DFT (r2SCAN) predicts that Y at the Σ13 (510)[001] symmetric tilt grain boundary in bcc Mo (substituting for Mo 2.2 Å from the boundary plane, one solute atom per 0.76 nm²) (remark: this method missed its lab check) has a segregation energy relative to a substitutional site in bulk Mo (negative = favorable segregation) of -0.87 eV.